* NaNpTiO6 (No. 163): DFT-r2SCAN DOS effective mass md* of the conduction band 18 m_e, conduction band effective density of states Nc at room temperature 1.9e+21 cm⁻³, energy offset of the second conduction band from the first 0.00 eV, hole effective mass 3.1 m_e, valence-band density-of-states effective mass 12 m_e, hole effective density of states (Nv) at room temperature 1.1e+21 cm⁻³
* Y2VNi9 (No. 123): DFT-r2SCAN incompressibility 155 GPa
* VRhSi (Pnma): DFT-r2SCAN atomic volume 14 Å^3/atom
* Y2FeIrSi2 (P-4m2): DFT-r2SCAN yttrium site moment 0.03 Bohr magnetons
* Sr2RhRuO8 (P1): DFT-HSE06 calculated band gap Eg 1.4 eV
* Cs2OsO2Br4 (I4/mmm): r²SCAN+rVV10 shifted to the HSE06 gap index of refraction at 589 nm for light polarized perpendicular to the c-axis 1.99, refractive index n in the crystallographic c direction at λ = 589 nm 2.08
* RuAs3O9 (No. 2): DFT-r2SCAN formation enthalpy -1.1 eV per atom
* Sr3Mg2P4 (No. 12): DFT-r2SCAN pressure derivative of the band gap -19.0 meV/GPa, calculated dE_g/d ln V 1.00 eV, calculated dE_g^dir/d ln V 0.95 eV, bulk modulus B 52.7 GPa